Simulation summary

Formula	System	Method	Remark	Total ionization cross section at an incident electron energy of 70 eV [Å²]	Total ionization cross section at an incident electron energy of 100 eV [Å²]	Total ionization cross section at an incident electron energy of 200 eV [Å²]	Total ionization cross section at an incident electron energy of 500 eV [Å²]	Total ionization cross section at an incident electron energy of 1000 eV [Å²]
gaseous Zn(SiH3)2	name: bis(silyl)zinc	binary-encounter-Bethe (BEB) theory on G0W0 levels//ωB97X-D3(BJ)	not checked against measurements	12.8	12.0	9.27	5.56	3.45
gaseous Sn(OH)(Me-amd)	name: (N,N'-dimethylacetamidinato)(hydroxo)tin	binary-encounter-Bethe (BEB) theory on G0W0 levels//ωB97X-D3(BJ)	not checked against measurements	21.9	21.2	16.8	9.84	5.95
gaseous SeH(NH2)	name: amidohydridoselenium	binary-encounter-Bethe (BEB) theory on G0W0 levels//ωB97X-D3(BJ)	not checked against measurements	7.64	7.22	5.51	3.13	1.87
gaseous MgCp(CF3)	name: (cyclopentadienyl)(trifluoromethyl)magnesium	binary-encounter-Bethe (BEB) theory on Hartree-Fock orbitals with an ωB97M-V threshold	not checked against measurements	16.1	16.2	13.5	8.31	5.14
gaseous SiMe2Cl	name: chlorodimethylsilicon	binary-encounter-Bethe (BEB) theory on G0W0 levels//ωB97X-D3(BJ)	not checked against measurements	13.4	12.7	9.69	5.50	3.29
gaseous BMe(AsH3)	name: (arsine)(methyl)boron	binary-encounter-Bethe (BEB) theory on G0W0 levels//ωB97X-D3(BJ)	not checked against measurements; a ground state's spin is unsure	11.4	10.6	7.88	4.40	2.61
gaseous WOCl3	name: trichlorooxotungsten	binary-encounter-Bethe (BEB) theory on G0W0 levels//ωB97X-D3(BJ)	not checked against measurements	15.8	15.4	12.2	7.18	4.35